Simulation summary

Q: What does PBEsol give for the (11-20) surface of KInO2 (P63/mmc) (8.3 Å film)?
A: The surface energy γ is 0.88 J m-2.

Task: estimate the LDA result for the (110) surface of La4SbSe2S (Imma) (9.1 Å film) (remark: doubtful: it includes the strain energy of another functional's geometry).
Answer: surface energy γ 0.63 J m-2

Q: What does HSE06 give for the (100) surface of Mg2AgAlSe4 (I-42m) (11.9 Å film)?
A: The surface energy γ is 0.69 J m-2.

Q: What does PBEsol give for the (10-10) surface plane of hexagonal ScAg3Zn2 (P6_3/mmc) (thickness t = 11.6 Å)?
A: The surface energy γ is 1.31 J m-2.

Q: What does HSE06 give for the (010) surface plane of orthorhombic Sc2Se3 (scandium sesquiselenide) (Fddd) (thickness t = 8.0 Å)?
A: The surface energy γ is 0.44 J m-2.

Task: estimate the PBEsol result for the (010) surface plane of monoclinic TiGeN2O (Cc) (thickness t = 12.0 Å).
Answer: surface energy γ 1.41 J m-2

Q: What does HSE06 give for the (100) surface plane of tetragonal Ag5F4Br (I4/m) (thickness t = 11.7 Å)?
A: The surface energy γ is 0.23 J m-2.

Task: estimate the MACE-MPA-0 (machine-learned potential) result for the (10-10) surface plane of hexagonal Sc2Zn3Al (P6_3/mmc) (thickness t = 9.1 Å).
Answer: surface energy γ 1.38 J m-2

Task: estimate the SevenNet-l3i5 (machine-learned potential) result for the (110) surface of MoAl (Fd-3m) (8.7 Å film).
Answer: surface energy γ 1.90 J m-2

Task: estimate the PBEsol result for the (100) surface plane of tetragonal In2Ga3As4Sb (I-4m2) (thickness t = 4.2 Å).
Answer: surface energy γ 0.47 J m-2

Q: What does PET-OMAD-S (machine-learned potential) give for the (001) surface plane of orthorhombic In3Te (Pnma) (thickness t = 6.5 Å)?
A: The surface energy γ is 0.26 J m-2.

Q: What does PBEsol give for the (110) surface of Si4C (I41/amd) (9.9 Å film)?
A: The surface energy γ is 1.11 J m-2.

Q: What does r2SCAN+rVV10 give for the (001) surface plane of cubic CoPTe (P2_13) (thickness t = 11.5 Å) (remark: doubtful: it includes the strain energy of another functional's geometry)?
A: The surface energy γ is 1.13 J m-2.

Task: estimate the PBEsol result for the (11-20) surface plane of hexagonal Zr4C2TeSe (P-6m2) (thickness t = 3.5 Å).
Answer: surface energy γ 1.58 J m-2

Task: estimate the HSE06 result for the (100) surface of In5GaAs2Sb4 (C2) (20.1 Å film) (remark: doubtful: it includes the strain energy of another functional's geometry).
Answer: surface energy γ 0.42 J m-2

Q: What does r2SCAN give for the (010) surface plane of orthorhombic AgCu2AuSn2 (Cmcm) (thickness t = 6.3 Å)?
A: The surface energy γ is 0.56 J m-2.

Q: What does r2SCAN give for the (101) surface plane of tetragonal YRhPO (P4/nmm) (thickness t = 10.5 Å)?
A: The surface energy γ is 1.10 J m-2.

Task: estimate the r2SCAN+D3(BJ)-ATM result for the (100) surface plane of tetragonal NaAg2AsO4 (I-42m) (thickness t = 12.3 Å).
Answer: surface energy γ 0.84 J m-2

Task: estimate the WC result for the (11-20) surface of ScAuGa (P63/mmc) (8.8 Å film) (remark: doubtful: it includes the strain energy of another functional's geometry).
Answer: surface energy γ 1.59 J m-2

Task: estimate the PBEsol result for the (100) surface of CsCuCoS2 (I-4m2) (3.8 Å film).
Answer: surface energy γ 0.39 J m-2

Q: What does r2SCAN+D3(BJ)-ATM give for the (010) surface plane of monoclinic Sr2ScBiO6 (P2_1/c) (thickness t = 11.6 Å)?
A: The surface energy γ is 1.44 J m-2.

Task: estimate the rev-vdW-DF2 result for the (100) surface plane of tetragonal Al5P4Sb (I-4) (thickness t = 4.4 Å) (remark: doubtful: it includes the strain energy of another functional's geometry).
Answer: surface energy γ 1.24 J m-2

Q: What does EAM (force field) give for the (0001) surface plane of rhombohedral PtNi2Cu3 (R-3m) (thickness t = 18.8 Å)?
A: The surface energy γ is 2.05 J m-2.

Task: estimate the HISS result for the (100) surface plane of tetragonal Zr2PtGa2 (P4/mbm) (thickness t = 9.7 Å) (remark: doubtful: it includes the strain energy of another functional's geometry).
Answer: surface energy γ 2.21 J m-2